SevenNet-0 (machine-learned potential) gives RbO2Cl (Cmcm) (-1% isotropic strain within the (001) plane) (remark: doubtful: it relaxed to a cell whose proportions differ from the given one's by over 8%) a strain energy of 0.370 meV per atom and a mean in-plane normal stress in the tension-positive convention of -0.270 GPa.

rMGGAC gives Hf2TaVS4Se4 (C2/m) a magnetization M of 0.17 μ_B/atom.

r2SCAN-L gives MgPt (P4/mmm) (remark: doubtful) a Fermi-surface average of vF of 10.61 10⁵ m/s.

MACE-MPA-0 (machine-learned potential) gives Cs2Sn2O3 (R-3m) (remark: without LO-TO splitting) a maximum zone-center phonon frequency (no LO-TO splitting) of 565 cm^-1.

HISS predicts that MnAu2 (I4/mmm) (in the TiAu2 lattice) has a lowest optical phonon frequency at Γ (imaginary shown as negative) of 99.67 cm^-1.

In the lab, unstrained MgSe (zincblende, F-43m) shows a band gap of 4.0 eV. rev-vdW-DF2 predicts that MgSe (P4_2/mnm) ((100) biaxial strain, ε∥ = +1.6%, ε⊥ = 0) has a theoretical minimum direct energy gap of 2.121 eV.

HSE12 gives In5P4Sb (I-4m2) (-3% isotropic strain within the (001) plane) a theoretical bandgap of 0.92 eV.

DFT (r2SCAN) predicts that BaSrAlGe (Amm2) has a theoretical bandgap of 0.00 eV.

DFT (PBEsol) predicts that RuRhPtAl3 (Amm2) has an average volume per atom of 13.4 Å^3/atom.

PET-OMat-S (machine-learned potential) gives K2SnCd2Te4 (C2/m) a bulk elastic modulus of 18 GPa.

DFT (PBEsol) gives In4AlPSb4 (R3m) a ΔHf of -0.08 eV/atom.

DFT (PBEsol) gives PbSi2Ge3 (Imm2) a ΘD (elastic) of 303.9 K.